Simulation summary

an adlayer of atomic F on Ir(100), 1.19 nm² cell
functional: rev-vdW-DF2
remark: a forced packing, past saturation
work function of the adsorbate-covered surface at 23.5 per nm²: 8.17 eV
adsorbate Bader charge, averaged over the adlayer, at 23.5 adsorbates/nm²: -0.44 e

hydroxylated HfO$_2$ (monoclinic) ($\bar{1}$11), 2.3 terminal + 2.3 bridging OH/nm^2, reaction O-H* + O-Ga(OH)2* → (O)2Ga(OH)* + H2O (condensation; following O-H* + GaMe3 → O-GaMe2* + CH4 and then O-GaMe2* + H2O → O-GaMe(OH)* + CH4 and then O-GaMe(OH)* + H2O → O-Ga(OH)2* + CH4; the grafted Ga is bonded to one O and one OH of the surface), 1.31 nm² cell
functional: r2SCAN+rVV10
remark: not checked against measurements
reaction energy ΔE$_r$ to the isolated products: 2.13 eV
reaction energy to the adsorbed products, before desorption: 0.99 eV
desorption energy of the gaseous product: 1.14 eV

reaction AlI3* → AlI2* + I* on Al-terminated γ-TiAl(110) precovered with 3.7 CH3CH(CH3)O per nm², 1.37 nm² cell
functional: optB88-vdW//rev-vdW-DF2
remark: the same calculation in rev-vdW-DF2 missed its lab check on clean surfaces' barriers; the saddle has no imaginary mode on a rigid slab; the layer rearranges into a higher form than its reference, and a lower one may exist; the search may have missed a lower arrangement of the layer; the barrier may be too low, as DFT didn't follow the whole path; an earlier saddle may be higher; the clean surface's value is doubtful
ΔE$_{TS}$ relative to the clean surface (gas-phase reference for both): 1.64 eV

amorphous Ga-Zn oxide (Ga:Zn = 1:1), O atom (bonded to 1 Ga and 3 Zn at 1.90 to 2.03 Å), defect-free, quenched sample 7
functional: HSE06 on r2SCAN geometries
remark: such values missed their lab check; a learned potential made the glass
C_Q(¹⁷O): -2.62 MHz

CeO2 (Fm-3m), fluorite-type structure, in tension along [100], other stresses relaxed
functional: r²SCAN
remark: run without spin, though a magnetic state lies lower at the highest stress; past the first instability in r2SCAN
minimum eigenvalue of the acoustic tensor at 7.5% tensile strain: 20.0 GPa
minimum eigenvalue of the acoustic tensor at 10% tensile strain: 7.8 GPa
minimum eigenvalue of the acoustic tensor at 15% tensile strain: -16.2 GPa
minimum eigenvalue of the acoustic tensor at 25% tensile strain: -58.1 GPa
minimum eigenvalue of the acoustic tensor at 37.5% tensile strain: -93.6 GPa

In-Zn-O in the amorphous phase (In:Zn at. ratio 1:5), O atom (bonded to 4 Zn; 3.73 Å from the defect) at interstitial H (charge -1; as H on metal; nearest metals Zn at 1.6 Å, Zn at 1.6 Å, Zn at 2.6 Å, Zn at 2.7 Å and Zn at 2.9 Å)
functional: r²SCAN
remark: not checked against measurements; a learned potential made the glass; the structure isn't a minimum in HSE06; usually not the lowest form at this charge; includes a lasting rearrangement of the glass; without the cell's charged background, about 0.2 eV higher per unit of positive charge; with the core hole its sign may differ
initial-state O 1s core-level shift (CLS) from the mean O binding energy in the defect-free film: 0.11 eV
initial-state O 1s core-level binding energy shift relative to the same atom in the defect-free structure: 0.03 eV

indium phosphide (InP), carbon interstitial defect, in the lowest form on its migration path
functional: HSE06
remark: the same calculation in r2SCAN missed its lab check
lowest eigenvalue of the elastic dipole tensor in charge state 0 (positive for lattice expansion): 2.2 eV
intermediate eigenvalue of the elastic dipole tensor in charge state 0 (positive for lattice expansion): 7.4 eV
largest eigenvalue of the defect force-dipole tensor at charge 0 (positive when the defect expands the lattice): 10.7 eV

a-InGaZnO$_4$ (cooling rate 270 K/ps), O atom (bonded to 1 Ga and 3 Zn; 3.16 Å from the defect) at interstitial H (charge +1; as a hydroxyl; nearest metals Zn at 2.3 Å, Zn at 2.6 Å, In at 2.7 Å, Ga at 2.7 Å and Zn at 2.7 Å)
functional: r²SCAN
remark: not checked against measurements; a learned potential made the glass; without the cell's charged background, about 0.2 eV higher per unit of positive charge; with the core hole its sign may differ
initial-state O 1s core-level shift (CLS) from the mean O binding energy in the defect-free film: 0.58 eV
initial-state O 1s core-level binding energy shift relative to the same atom in the defect-free structure: 0.40 eV